DFT results

Q: What does DFT-PBEsol give for Ag substituting for Ti (site 2 of 2) in WTi4C5 (R-3m) (25% Ag)?
A: The density of electronic states g(E) within roughly 0.4 eV on either side of the Fermi level is 0.446 states/eV per atom.

Q: What does rVV10 give for a neutral Se antisite on the Mo site in TiMoS2Se2 (#156) (24-atom supercell)?
A: The density of electronic states g(E) within roughly 0.4 eV on either side of the Fermi level is 0.444 states/eV per atom.

Task: estimate the PBEsol+D3(BJ) result for Ga6N3P2As (#156).
Answer: density of electronic states g(E) within roughly 0.4 eV on either side of the Fermi level 0.072 states/eV per atom

Q: What does r2SCAN+rVV10 give for TiTaVC3 (#107)?
A: The density of electronic states g(E) within roughly 0.4 eV on either side of the Fermi level is 0.423 states/eV per atom.